Calculated properties

We ran hybrid DFT (HSE06) on glauberite sodium calcium sulfate and found that its computed band gap is 7.61 eV.

We ran DFT (r2SCAN) on NaBa3Ge4 (Pmm2) and found that its enthalpy of formation is -0.58 eV atom⁻¹.

When TlInI2 (Amm2) is calculated with HSE06+D3, the volume per atom is 36.0 Å^3/atom.

When beta-mercury peroxide is calculated with DFT (r2SCAN), the high-frequency relative permittivity is 5.19.

When Hg4K (I4/mmm, No. 139) is calculated with DFT (r2SCAN), the ρ is 9.19 g cm⁻³, the formation energy ΔE_cp relative to the most competing phases is 32 meV atom⁻¹, the E_coh is 0.74 eV atom⁻¹ and the D(E_F) is 0.40 per eV per atom.

When LiAlF4 (lithium tetrafluoroaluminate) (P2_1/c, No. 14) (temperature: 300) is calculated with DFT (r2SCAN), the four-phonon contribution to the total scattering rate of heat-carrying phonons at room temperature (BTE, r2SCAN) is 10 % and the phonon mean free path at 50% cumulative lattice thermal conductivity at room temperature (BTE, r2SCAN) is 9.9 nm.

We ran r2SCAN+rVV10 with independent particles and r2SCAN+rVV10's gap on chalcopyrite MgP2Sn and found that its ion-clamped dielectric constant within the independent-particle approximation (IPA) is 8.69 and its variation of the optical absorption onset with polarisation is 0.09 eV.

When CNb2S2 (R-3m, No. 166) is calculated with r2SCAN+rVV10, for the best-conducting or the mean polarisation, the lowest plasmon energy for the electric field along the most conductive direction or averaged over directions is 22.16 eV.

We ran DFT (PBE) on AlSc2Tc (Fm-3m, No. 225) and found that its enthalpy of formation is -0.35 eV atom⁻¹.

In experiments on ZrO2 (phase not stated), the static permittivity is 25 (gate dielectric). We ran DFT (r2SCAN) on ZrO2 (zirconium dioxide) (Pnma, No. 62) and found that its static dielectric constant ε_0 is 17.3.

When Ga2I4Sr (C2/m, No. 12) is calculated with DD-RSH-CAM with spin-orbit coupling, the computed band gap is 3.00 eV.

When LiScZn4 (Pmmm) is calculated with r2SCAN+rVV10, the computed band gap is 0.00 eV.

When LiSnBr3 (R3c) is calculated with DFT (PBEsol), the magnetic moment is 0.00 μB per atom.

We ran vdW-DF3-opt2 on Ca2PtTe2Cl4 (P-3m1) and found that its magnetic moment is 0.00 μB per atom.

We ran hybrid DFT (HSE06) on PdPtI8 (Cmmm) and found that its computed band gap is 0.00 eV.

When K2NiP (P2_1/m, No. 11) is calculated with r2SCAN+rVV10 (remark: the magnetic order is undecided), the magnetic moment is 0.00 μB per atom.